Q: What does r2SCAN+rVV10 give for aluminium iodide (#14)?
A: The density is 4.14 g/cm3, the decomposition energy ΔEd (compound minus competing phases) is -203 meV/atom and the cohesive energy per atom is 2.76 eV atom⁻¹.
Experiment gives it a density of 3.98 g/cm³ (288 to 298 K) and a cohesive energy of 2.46 eV per atom (heats of formation).

Task: estimate the r2SCAN+rVV10 result for Zr₂Pb₂C (#164).
Answer: total solar absorptance of a smooth, flat surface 38 %, quasi-static Q_LSPR (−ε1/ε2) at 633 nm 0.04 and spectral reflectance at 633 nm 54 %

Q: What does r2SCAN give for GaTeI (#58)?
A: The electronic contribution to the dielectric constant is 6.68.

Task: estimate the PBEsol result for LiMgZnAl (F-43m).
Answer: E_f -0.03 eV atom⁻¹